Calculated properties

GGA-PBEsol run on Ti-alloyed polar Pca2₁ ZrO2 with Ti on 12.5% of cation sites, zero pressure, single Zr28Ti4O64 SQS realization, uniform (no nucleation or domain walls) switching via Pbcm with through-plane O displacement past the cations (remark: the same calculation in r2SCAN+rVV10 missed its lab check; real films switch at far lower fields) finished: intrinsic coercive field from the maximum slope of the switching path, forward = 12.3 MV/cm, Ec,int from the path's maximum slope, backward direction = 12.2 MV/cm
r2SCAN+rVV10 run on one V atom on free-standing graphene with a divacancy, where it lands, in a periodic sheet of 70 atoms finished: Φ (atom side) = 4.10 eV
DFT-LDA run on α-PbO2-type TiO2 supercell (8 formula units) containing 2 Y on the Ti sublattice and 1 oxygen vacancy, lowest-energy configuration found, zero stress (remark: the same calculation in r2SCAN+rVV10 missed its lab check; the α-PbO2-type cell is probably only metastable; the α-PbO2-type cell is partly reconstructed; these methods wrongly put other TiO2 phases below rutile; the α-PbO2-type cell's phonons weren't tested) finished: energy difference ΔE relative to the rutile structure = -130.0 meV per formula unit
r2SCAN ΔSCF on r2SCAN+rVV10 geometries run on gaseous (di-sec-butylamino)silane (SiH3(NsBu2)), N atom (bonded to 2 C and Si), isolated-molecule calculation finished: vacuum-referenced N 1s core-level binding energy calibrated against one experimental peak = 403.56 eV, N 1s XPS peak shift in binding energy, referenced to N with 3 bonded H neighbours in NH3 vapour = -1.96 eV, initial-state component of the N 1s binding energy shift with respect to N coordinated by 3 H atoms in gaseous NH3 = -0.01 eV, N 1s BE shift due to final-state effects, referenced to N with 3 bonded H neighbors in NH3 vapor = -1.95 eV
r²SCAN run on amorphous gallium-zinc oxide (1:1 Ga:Zn), Ga atom (neighbours O at 1.83, 1.88, 1.94 and 2.08 Å; nearest metal Ga at 2.72 Å; 1.84 Å from the defect) at an O vacancy (charge +1; the missing O was bonded to 2 Ga and 1 Zn; nearest metals Ga at 1.6 Å, Ga at 1.8 Å, Zn at 2.5 Å, Ga at 3.0 Å and Zn at 3.3 Å) (remark: a learned potential made the glass; this form is never the stable one in HSE06) finished: local s spin magnetization inside the PAW sphere = 0.021 electrons, p component of the local spin magnetization in the PAW sphere = 0.043 electrons, net spin of d character in the atom's projector augmented-wave sphere = 0.018 electrons
HSE06 ΔSCF on r2SCAN+rVV10 geometries run on Si0.5Ge0.5(100)-(2×1):H with one H per dimer atom, C atom (in C5H9O2; bonded to H and 2 C) of reacted acetylacetone (enol) (turned into C5H9O2 (with H from the slab, on Si)), surface concentration Γ = 0.82 nm⁻² (remark: not checked against measurements; one random arrangement of the alloy; other products may be lower) finished: C 1s core-level shift (CLS) referenced to the C with H and 2 C as bonded neighbors in an isolated Hacac molecule = -1.79 eV
ωB97X-D3(BJ) run on gaseous BMe2F, name: fluorodimethylborane finished: charge on the B atom from Hirshfeld population analysis (HPA) = 0.26 e, charge per CH3 ligand (Hirshfeld) = -0.05 e, charge on the F atom from Hirshfeld population analysis (HPA) = -0.15 e
rev-vdW-DF2 on r2SCAN+rVV10 geometries run on single Mn adatom on freestanding graphene with one C vacancy, lattice expanded 4% in both in-plane directions (remark: the same calculation in r2SCAN+rVV10 missed its lab check) finished: adsorption energy at the most stable site, relative to the isolated atom (positive = bound) = 7.18 eV, transition-state energy for penetration relative to the free atom = -5.81 eV, energy change from an adatom on the pristine sheet to the most stable site = -6.72 eV, energy at the top of the pass-through path measured from the adatom state on the pristine monolayer = -5.35 eV
PBE0-D3(BJ)//ωB97X-D3(BJ) run on the gas-phase dissociation MgEt(OH) → MgEt + OH (remark: not checked against measurements) finished: 0 K bond dissociation energy = 4.44 eV
r²SCAN run on amorphous gallium-zinc oxide (5:1 Ga:Zn), O atom (bonded to 2 Ga and 1 Zn; 2.85 Å from the defect) at an O vacancy holding one H (charge +1; as H on metal; the missing O was bonded to 3 Ga; nearest metals Ga at 1.7 Å, Ga at 1.8 Å, Ga at 2.2 Å, Ga at 3.5 Å and Ga at 3.5 Å) (remark: not checked against measurements; a learned potential made the glass; without the cell's charged background, about 0.2 eV higher per unit of positive charge; with the core hole its sign may differ) finished: initial-state oxygen 1s core-electron binding energy minus its mean value in the film without defects = 0.55 eV, initial-state chemical shift of the O 1s XPS binding energy from the same atom's defect-free value = 0.20 eV
HSE06 on r2SCAN geometries run on low-density amorphous InGaZnO4 (5.24 g/cm³), O atom (bonded to 1 In, 2 Ga and 1 Zn; 2.57 Å from the defect) at an O vacancy (charge +2; the missing O was bonded to 1 In, 1 Ga and 2 Zn; nearest metals In at 2.3 Å, Zn at 2.4 Å, Zn at 2.5 Å, Ga at 2.8 Å and Zn at 3.4 Å) (remark: such values missed their lab check; a learned potential made the glass) finished: ¹⁷O quadrupole coupling constant (C_Q) = 4.35 MHz
PBEsol + defect scattering theory run on tantalum trialuminide (space group I4/mmm), aluminum vacancy, Wyckoff position 2b (Al), D0_22 phase (remark: not checked against measurements; only the initial slope, as a whole at.% may add far less; spin-orbit coupling would change it) finished: Tr(Δρ0)/(3c) (c → 0) = 73.5 μΩ cm per at.%
ωB97X-D3(BJ) run on gaseous VI2, name: vanadium diiodide finished: mode 1 harmonic frequency (4 modes sorted low to high) = 30 cm⁻¹, mode 2 harmonic frequency (4 modes sorted low to high) = 34 cm⁻¹, mode 3 harmonic frequency (4 modes sorted low to high) = 154 cm⁻¹, mode 4 harmonic frequency (4 modes sorted low to high) = 359 cm⁻¹
r2SCAN+rVV10 run on hydroxyl-terminated monoclinic HfO2(-111) with 2.3 terminal and 2.3 bridged OH per nm², loss peak (mostly the O-H stretch of OH bonded to Hf) in the infrared difference spectrum (after less before, reacting groups only, field normal to the surface, 20 cm-1 line width) of the step O-H* + ZnEt2 → O-ZnEt* + C2H6, supercell cross-section 1.3 nm² (remark: such values missed their lab check in r2SCAN+rVV10; the product may have lower forms) finished: harmonic normal-mode frequency = 3809 cm⁻¹
PBE0-D3(BJ)//ωB97X-D3(BJ) run on gas-phase dissociative electron attachment e⁻ + Si(NHtBu) → Si⁻ + NHtBu (remark: not checked against measurements) finished: thermochemical reaction threshold ΔE(0 K) = 2.69 eV
rev-vdW-DF2 run on (10-10) face of AlN whose topmost Al atoms each carry one NH2 and whose topmost N atoms each carry one H, band of the Si-N stretch of NH bonded to Al and Si (mixed with the skeletal bend at Si bonded to three C and N; bend of NH bonded to three Al; one mode per cell) at the reacting site after the step N-H* + SiMe3(NMe2) → N-SiMe3* + HNMe2, supercell cross-section 0.9 nm² (remark: the product may have lower forms) finished: harmonic normal-mode frequency = 901 cm⁻¹
PBEsol ΔSCF on r2SCAN geometries run on diamond cubic silicon (space group Fd-3m), substitutional titanium dopant, charge 0, atom: Si with 3 Si at 2.34 Å and 1 Ti at 2.51 Å, 2.5 Å from the defect (remark: such values missed their lab check; one k-point can split like atoms by about 0.3 eV; the frozen core may make Si's shifts 10 to 20% too large) finished: EB(Si 2p) − EB(Si 2p, perfect crystal) = -0.58 eV
r2SCAN with semicore states run on amorphous indium gallium zinc oxide with an atomic ratio of In:Ga:Zn = 5:1:6, O atom (bonded to 1 In, 1 Ga and 1 Zn at 1.83 to 2.04 Å), melt-quench model no. 1, without defects (remark: such values missed their lab check; a learned potential made the glass) finished: ¹⁷O quadrupole coupling constant (C_Q) = 5.39 MHz
RPBE//rev-vdW-DF2 run on Si2H6 adsorbate on the Si termination of HfSi(210) (axis convention b < c < a) (remark: the same calculation in rev-vdW-DF2 missed its lab check) finished: E_ads (negative if bound) = -0.68 eV, formation energy relative to SiH4(g) and H2(g) = -0.56 eV
r2SCAN+rVV10 run on amorphous organosilica (SiCOH) with a quarter of its siloxane linkages replaced by Si-CH2-Si (represented by Si32C16O48H32), one NO molecule, at the limiting aperture of a single model cell, centered 1.82 Å from the closest atom of the undeformed glass, with a nearest contact of 2.21 Å from diffusant O to network H (remark: the glass is a bond-switching model; the search can miss sites where the gas takes an electron or reacts) finished: hop length d over the migration barrier = 6.2 angstrom, maximum net host-atom displacement Δr_max for the jump = 0.4 angstrom, hopping barrier for that one jump from its shallower minimum, using coarser settings = 0.31 eV, single-hop migration barrier from the deeper site (coarser settings) = 0.33 eV
r2SCAN ΔSCF on r2SCAN+rVV10 geometries run on α-cristobalite SiO2(101) with 4.9 single silanols per nm², O atom (in C2H5Cl2HfO2; bonded to C and Hf; accepting an H bond from O) of the adsorbed product of the step O-HfCl3* + glycol → O-HfCl2(OCH2CH2OH)* + HCl (earlier: HfCl4 binds at O-H and loses Cl as HCl), coverage 0.61 per nm² (remark: its lab check passed, but had no case like this; the product may have lower forms) finished: O 1s core-electron binding energy (CEBE) from the adsorbate-free substrate's vacuum level on a scale anchored to one measured line = 537.47 eV, O 1s core-level shift with respect to the substrate line = -0.50 eV, O 1s XPS shift due to initial-state effects, measured from the substrate's own peak = 0.06 eV, final-state contribution to the O 1s core-level shift relative to the substrate peak = -0.56 eV
LAK on r2SCAN geometries run on amorphous indium gallium zinc oxide with an atomic ratio of In:Ga:Zn = 3:1:1, Zn atom (bonded to 4 O; to 5 O without the defect; 2.43 Å from the defect) at an O vacancy holding one H (charge +1; as H on metal; the missing O was bonded to 1 In and 3 Zn; nearest metals Zn at 2.0 Å, Zn at 2.1 Å, Zn at 2.4 Å, In at 2.5 Å and In at 3.0 Å) (remark: such values missed their lab check; a learned potential made the glass) finished: ⁶⁷Zn C_Q = -19.8 MHz
r²SCAN run on amorphous indium gallium zinc oxide with an atomic ratio of In:Ga:Zn = 3:2:1, O atom (bonded to 4 In at 2.13 to 2.29 Å), melt-quench model no. 2, without defects (remark: such values missed their lab check; a learned potential made the glass) finished: ¹⁷O quadrupole coupling constant (C_Q) = 2.94 MHz, electric-field-gradient (EFG) asymmetry η = 0.30
ωB97M-V//r2SCAN+rVV10 run on α-AlF3(01-12) with one added AlF3 unit, reaction Al* + 3 F* + CH4(g) → AlF2(CH3)(g) + HF(g) at the added Al atom (originally bonded to 5 F), 1.92 nm² cell (remark: r2SCAN+rVV10 missed its lab check on which materials etch) finished: ΔE_rxn per atom removed (overall reaction) = 5.01 eV